DFT results

* amorphous HfO2 at an OH density of 6.7 per nm² with adsorbed Mo(cht)(CO)2*, formed by loss of CO from Mo(cht)(CO)3, reaction Mo(cht)(CO)2* + H2 → Mo(cht)(CO)(H2)* + CO (with further changes of bonds), 1.19 nm² surface unit cell, gas-phase pressure of 10 Pa: transition-state theory on optB88-vdW//r²SCAN+rVV10 (remark: not checked against measurements; a higher saddle may lie on the way; a lower path may exist; one patch of a glass that a learned potential made; other bonds change too; the precursor's own reaction is doubtful; the reference surface relaxed to a lower form; the surface rearranged as it relaxed; with estimated vibrations) lg(r_net / s⁻¹) per site, competing pathways excluded, T = 150 °C -27.3, lg(r_net / s⁻¹) per site, competing pathways excluded, T = 250 °C -21.5, lg(r_net / s⁻¹) per site, competing pathways excluded, T = 350 °C -17.5, lg(r_net / s⁻¹) per site, competing pathways excluded, T = 450 °C -14.7
* bare ruthenium(0001), reaction C2H5S2* → C2H4 + HS* + S* at a full inhibitor layer of 1,2-ethanedithiol (bound by ethanedithiol → C2H5S2* + ½ H2; 3.2 per nm²), 1.57 nm² surface unit cell: transition-state theory on rev-vdW-DF2//r²SCAN+rVV10 (remark: r2SCAN+rVV10 missed its lab check on layers' densities and losses; faster ways of decomposing weren't searched; other bonds change too; the product can fall back, so it assumes a further step that takes 1 s; the products may lie far above their lowest places; with estimated vibrations) lg(r_net / s⁻¹) per site, competing pathways excluded, T = 150 °C 12.2, lg(r_net / s⁻¹) per site, competing pathways excluded, T = 250 °C 12.4, lg(r_net / s⁻¹) per site, competing pathways excluded, T = 350 °C 12.1, lg(r_net / s⁻¹) per site, competing pathways excluded, T = 450 °C 10.6
* bare tungsten(110), reaction [C6H5N]H* + Hf(NMe2)4 → [C6H5N]Hf(NMe2)3* + HNMe2 (Hf(NMe2)4 = tetrakis(dimethylamido)hafnium) at a full inhibitor layer of aniline (bound by aniline → C6H6N* + ½ H2; 2.7 per nm²), 1.48 nm² surface unit cell, gas-phase pressure of 10 Pa: transition-state theory on rev-vdW-DF2//r²SCAN+rVV10 (remark: not checked against measurements; with estimated vibrations) lg(r_net / s⁻¹) per site, competing pathways excluded, T = 150 °C -9.0, lg(r_net / s⁻¹) per site, competing pathways excluded, T = 250 °C -8.6, lg(r_net / s⁻¹) per site, competing pathways excluded, T = 350 °C -8.3
* bare TiN(100) slab, reaction Mo(CO)6 → Mo(CO)5* + CO* at a full inhibitor layer of acetylacetone (enol) (bound by Hacac → C5H7O2* + ½ H2; 3.4 per nm²), less one molecule per cell,, 1.78 nm² surface unit cell, gas-phase pressure of 10 Pa: transition-state theory on rev-vdW-DF2//r²SCAN+rVV10 (remark: not checked against measurements; the product can fall back, so it assumes a further step that takes 1 s; the top may be a constrained point on the way into the layer; with estimated vibrations) lg(r_net / s⁻¹) per site, competing pathways excluded, T = 150 °C -18.5, lg(r_net / s⁻¹) per site, competing pathways excluded, T = 250 °C -18.0, lg(r_net / s⁻¹) per site, competing pathways excluded, T = 350 °C -17.6